Simulation summary

At the DFT (r2SCAN) level, MgHg2Zn3S6 in P3m1 shows an electron effective mass of 0.16 electron masses.

At the PET-MAD-S 1.6 (machine-learned potential) level, 3C-carborundum (+1% biaxial strain parallel to (110)) shows a mean lattice thermal conductivity at 300 K of 428.9 W/(m K) and a mean lattice thermal conductivity at 300 K with a single isotope of each element of 484.9 W/(m K). In experiments on unstrained SiC (β (3C), F-43m), the thermal conductivity is 490 W/(m K) (single crystal, 300 K).

At the DFT (r2SCAN) level, B20 cobalt monosilicide in P2$_{1}$3 (+1.2% uniaxial deformation along [110]) shows a volume of 10.6 Å³ per atom.

At the DFT (r2SCAN) level, AlIn$_{2}$NSb$_{2}$ in P3m1 shows a volume of 26.0 Å³ per atom.

At the HSE06+D3 level, Pb2CdI6 in P-31m (-0.75% biaxial strain in the (0001) plane) shows a strain normal to the (0001) plane of 0.620 %.

At the DFT-PBEsol level, ordered K$_{1.5}$Rb$_{0.5}$Se$_{0.5}$Te$_{0.5}$ in R3m shows a formation energy of -1.03 eV per atom.

At the r2SCANh level, Tl2Na2TiTe4 in C222 (on the lattice of Cs2Na2TiTe4) shows a computed smallest direct gap of 2.187 eV.

According to hybrid DFT (HSE06), ZnGa2S4 in I-42m has a density of 3.746 g/cm³, a mean distance to the nearest neighbour of 2.303 Å, a lattice constant a of 5.205 Å, a lattice constant c of 10.90 Å and a mean distance from S to its 3 nearest neighbours of 2.312 Å. Measurements on it find a = 5.297 Å (tetragonal, powder, XRD). Measurements on ZnGa2S4 (thiogallate, I-4) find a density of 3.8 g/cm³.